{"compound": "PaU2O8", "space_group": "Pmma", "method": "r²SCAN", "average atomic basin volume of protactinium from Bader analysis [Å^3]": 15.3, "average atomic basin volume of uranium from Bader analysis [Å^3]": 14.9, "average atomic basin volume of oxygen from Bader analysis [Å^3]": 15.6}
{"compound": "Hf3Ni7As4", "space_group": "#12", "method": "r²SCAN", "average atomic basin volume of hafnium from Bader analysis [Å^3]": 13.1, "average atomic basin volume of nickel from Bader analysis [Å^3]": 12.0, "average atomic basin volume of arsenic from Bader analysis [Å^3]": 17.1}
{"compound": "Sr2NpPuN4", "space_group": "P2/m", "method": "r²SCAN", "average atomic basin volume of strontium from Bader analysis [Å^3]": 17.4, "average atomic basin volume of neptunium from Bader analysis [Å^3]": 17.5, "average atomic basin volume of plutonium from Bader analysis [Å^3]": 17.5, "average atomic basin volume of nitrogen from Bader analysis [Å^3]": 15.8}
{"compound": "Sc2Zr4N3S3", "space_group": "#15", "method": "r²SCAN", "average atomic basin volume of scandium from Bader analysis [Å^3]": 9.7, "average atomic basin volume of zirconium from Bader analysis [Å^3]": 13.0, "average atomic basin volume of nitrogen from Bader analysis [Å^3]": 13.5, "average atomic basin volume of sulfur from Bader analysis [Å^3]": 21.6}
{"compound": "Fe13Si3", "space_group": "Pm-3m", "method": "r²SCAN", "average atomic basin volume of iron from Bader analysis [Å^3]": 10.9, "average atomic basin volume of silicon from Bader analysis [Å^3]": 13.1}
{"compound": "C8H13CdCl2N5O4", "space_group": "#2", "method": "r²SCAN+rVV10", "average atomic basin volume of cadmium from Bader analysis [Å^3]": 15.7, "average atomic basin volume of carbon from Bader analysis [Å^3]": 7.0, "average atomic basin volume of oxygen from Bader analysis [Å^3]": 15.4, "average atomic basin volume of nitrogen from Bader analysis [Å^3]": 14.5, "average atomic basin volume of hydrogen from Bader analysis [Å^3]": 4.3, "average atomic basin volume of chlorine from Bader analysis [Å^3]": 32.5}
{"compound": "Eu3Ni6Si2", "space_group": "Im-3m", "method": "r²SCAN", "average atomic basin volume of europium from Bader analysis [Å^3]": 18.8, "average atomic basin volume of nickel from Bader analysis [Å^3]": 13.8, "average atomic basin volume of silicon from Bader analysis [Å^3]": 16.6}
{"compound": "CaCu4Sb2", "space_group": "R-3m", "method": "r²SCAN", "average atomic basin volume of calcium from Bader analysis [Å^3]": 14.5, "average atomic basin volume of copper from Bader analysis [Å^3]": 13.5, "average atomic basin volume of antimony from Bader analysis [Å^3]": 29.8}
{"compound": "CsBiMgSe3", "space_group": "#11", "method": "r²SCAN+rVV10", "average atomic basin volume of cesium from Bader analysis [Å^3]": 38.6, "average atomic basin volume of bismuth from Bader analysis [Å^3]": 24.3, "average atomic basin volume of magnesium from Bader analysis [Å^3]": 6.5, "average atomic basin volume of selenium from Bader analysis [Å^3]": 40.8}
{"compound": "YRh2Cu3", "space_group": "#191", "method": "r²SCAN", "average atomic basin volume of yttrium from Bader analysis [Å^3]": 14.8, "average atomic basin volume of rhodium from Bader analysis [Å^3]": 17.8, "average atomic basin volume of copper from Bader analysis [Å^3]": 13.9}
{"compound": "ZnMnAs2O7", "space_group": "#14", "method": "r²SCAN+U", "average atomic basin volume of zinc from Bader analysis [Å^3]": 9.3, "average atomic basin volume of manganese from Bader analysis [Å^3]": 10.7, "average atomic basin volume of arsenic from Bader analysis [Å^3]": 7.3, "average atomic basin volume of oxygen from Bader analysis [Å^3]": 14.3}
{"compound": "MoSb4O12", "space_group": "#139", "method": "r²SCAN+U", "average atomic basin volume of molybdenum from Bader analysis [Å^3]": 10.5, "average atomic basin volume of antimony from Bader analysis [Å^3]": 9.0, "average atomic basin volume of oxygen from Bader analysis [Å^3]": 13.8}